First-principles data

KTlCl2 in P-3m1, on the lattice of KTlBr2 by RPBE => elastic constant C33 22.91 GPa, elastic constant C44 2.37 GPa, ν_VRH 0.284, aggregate compressional wave velocity VP 2.100 km s⁻¹, polycrystalline transverse sound velocity 1.154 km s⁻¹, θD^el 110.5 K